Computed values

gaseous SiH2Cl2, name: dichlorosilane (DCS) by G0W0@ωB97X-D3(BJ)//ωB97X-D3(BJ) => ionisation energy of occupied level 1, counted from the highest, degenerate levels grouped 11.9 eV, ionisation energy of occupied level 2, counted from the highest, degenerate levels grouped 12.2 eV, ionisation energy of occupied level 3, counted from the highest, degenerate levels grouped 12.6 eV, ionisation energy of occupied level 4, counted from the highest, degenerate levels grouped 14.5 eV, ionisation energy of occupied level 5, counted from the highest, degenerate levels grouped 14.5 eV, ionisation energy of occupied level 6, counted from the highest, degenerate levels grouped 14.6 eV
gaseous ZnMe(iBu), name: isobutyl(methyl)zinc by G0W0@ωB97X-D3(BJ)//ωB97X-D3(BJ) => ionisation energy of occupied level 1, counted from the highest, degenerate levels grouped 9.0 eV